Calculated properties

With optB88-vdW, we obtain for Ag2CuSn (space group Pm, no. 6) ((001)-plane biaxial strain: +2.4%) a computed band gap of 0.00 eV. With GGA-PBEsol, we obtain for Nb2TiVS8 (space group Cm, no. 8) ((001)-plane biaxial strain: +1%) a net moment of 0.09 μB/atom. As measured, unstrained C (diamond, Fd-3m) has a band gap of 5.45 eV. Calculations on 4H diamond (C) (+1.6% strain along the [0001] axis, no transverse cell relaxation) with WC yield a computed band gap of 4.57 eV. Calculations on CaFe2O4 (space group Cmcm, no. 63) with GGA-PBEsol yield a net moment of 1.04 μB/atom. With PET-OMat-S (machine-learned potential), we obtain for HfTiMoN3 (space group P3m1) (-3% biaxial strain in the (11-20) plane) an energy relative to the unstrained cell of 20.33 meV/atom and a mean in-plane stress, positive in tension of -11.46 GPa. With GGA-PBE, we obtain for AlTaO4 (space group C2/c) (remark: doubtful: it includes the strain energy of another functional's geometry) an energy relative to the P-4m2 structure of -138.9 meV/atom. Calculations on HfZrTi2O8 (space group P2, no. 3) with HSE yield a computed band gap of 4.37 eV. Calculations on Ag2BrI (space group C2/m, no. 12) (+2.4% shear, axes [010] and [100]) with GGA-PBE yield an energy relative to the unstrained cell of 0.461 meV/atom and a shear stress of 0.221 GPa.